AlCoNb (Pnma, No. 62) by DFT-r2SCAN -> E_form -0.38 eV atom⁻¹